First-principles data

At the r2SCAN meta-GGA level, a random alloy of Ru0.5Ge0.5O2 (space group P42/mnm) shows an average volume per atom of 10.0 Å³ per atom. According to r2SCAN meta-GGA, a random solid solution of Ti$_2$Sc$_2$Co$_4$Ge$_7$ (space group #139) has an average volume per atom of 14.3 Å³ per atom.